Computed values

[ωB97M-V//ωB97X-D3(BJ)] Cl atom loss from gaseous CoHCl to form CoH (remark: not checked against measurements): bond dissociation energy at 0 K = 3.93 eV
[HSE06 on r²SCAN geometries] low-density non-crystalline InGaZnO4 (mass density 4.75 g/cm³), Zn atom (bonded to 5 O; 3.71 Å from the defect) at an O vacancy (charge 0; the missing O was bonded to 1 In and 2 Ga; nearest metals In at 1.6 Å, Ga at 1.6 Å, Ga at 2.5 Å, Ga at 3.3 Å and Ga at 3.6 Å) (remark: such values missed their lab check; a learned potential made the glass; includes a lasting rearrangement of the glass): quadrupole coupling C_Q of ⁶⁷Zn = 25.1 MHz
[rev-vdW-DF2] Al(CH3)2 adsorbate on the NiAl(110) slab with mixed Al–Ni termination and a pre-existing Cl adlayer of 7.5 atoms/nm², A = 0.94 nm² (remark: the layer rearranges into a higher form than its reference, and a lower one may exist): shortest bond from adsorbate Al to surface Ni = 2.39 Å, shortest bond from adsorbate Al to surface Al = 2.72 Å, shortest bond from adsorbate C to surface Al = 2.25 Å, longest Al-C bond length within the adsorbate = 2.12 Å, longest C-H bond length within the adsorbate = 1.11 Å
[RPBE//rev-vdW-DF2] reaction TaCp(CO)4* → TaCp(CO)3* + CO* on Si-terminated TaSi2(10-12) (remark: this method puts whole depositions too far uphill; the surface itself rearranges): reaction energy (each species adsorbed separately) = -1.93 eV
[r2SCAN meta-GGA] c-indium sesquioxide, H substitutional on O: Bader charge of the H atom (defect charge +1) = -0.53 e
[RPBE on r²SCAN+rVV10 geometries] single Fe atom on freestanding pristine monolayer 1H-MoSe2 (remark: the same calculation in r2SCAN+rVV10 missed its lab check): binding energy (at its deepest site, against the free atom, positive if bound) = 1.17 eV, energy relative to the free atom (at the transition state for passing through) = -0.36 eV
[HSE06 hybrid DFT] rutile stannic oxide (P42/mnm), Fe substitutional on Sn, charge -1, spin 5/2, about D2h symmetry, nucleus: O with 3 Sn at 2.05 to 2.07 Å, 4.67 Å from the atom with the most spin, mean of 2 alike: principal ¹⁷O hyperfine value (smallest in size) = -1.05 MHz, principal ¹⁷O hyperfine value (middle in size) = -1.09 MHz, principal ¹⁷O hyperfine value (largest in size) = -1.82 MHz, core-polarization part of the isotropic ¹⁷O hyperfine coupling = 0.13 MHz
[RPBE] S substituting for Ni at the coincidence interface of NiAl(110) with bcc Ta(110), one impurity atom per 0.70 nm², near-coincidence match of 2:3 surface cells, in-plane rotation 0°, misfit accommodated by straining the tantalum 0.1% and 0.1% (remark: the same calculation in r2SCAN missed its lab check; an idealized interface, with no sites tried inside the Ta; the conductor would break within itself first): Rice-Wang change in the work of separation per solute atom (negative if embrittling) (solute on the Ta fracture surface) = -2.54 eV
[r2SCAN meta-GGA] a-Ga2O3:H_i, in charge state +1, bonded as H–O(Ga)3 with O–Ga distances 1.96, 2.05, 2.14 Å, next O 1.7 Å from H (remark: a learned potential made the glass; this method's wavenumbers just missed their lab check): harmonic O-H stretch wavenumber = 3175 cm-1, O-H bond length = 0.992 Å, Bader charge of H = 0.62 e
[transition-state theory with Eckart tunneling on r²SCAN-D4//ωB97X-D3(BJ)] oxidative addition reaction RhCl(PF3)2 + Si2H6 → Rh(SiH3)2Cl(PF3)2 in the gas phase (remark: the same calculation in ωB97M-V missed its lab check on rates; in ωB97M-V at 300 °C it's limited by collisions, so only an upper bound; overstated, as the saddle lies below the reactants; may be far slower at low pressure): log10 of the rate constant in cm³ molecule⁻¹ s⁻¹ (100 °C, high-pressure limit) = -9.5, log10 of the rate constant in cm³ molecule⁻¹ s⁻¹ (200 °C, high-pressure limit) = -9.5, log10 of the rate constant in cm³ molecule⁻¹ s⁻¹ (300 °C, high-pressure limit) = -9.4, log10 of the rate constant in cm³ molecule⁻¹ s⁻¹ (400 °C, high-pressure limit) = -9.4
[r²SCAN+rVV10//rev-vdW-DF2] reaction Ti(CH3CH(CH3)O)4(NH2)* → Ti(CH3CH(CH3)O)3(NH2)* + CH3CH(CH3)O* on N/Ti-terminated TiN(100) (remark: this method puts whole depositions too far uphill): reaction energy (each species adsorbed separately) = 0.11 eV
[PBEsol on r²SCAN+rVV10 geometries] a (101) superlattice of rutile TiO2 and ZrO2, 1 and 1 cation planes in turn, stress-free, space group Pc, the ideal rutile cell's axes (remark: not checked against measurements): mean Born effective charge of O along a = -2.78 e, mean Born effective charge of O along b = -2.90 e, mean Born effective charge of O along c = -3.38 e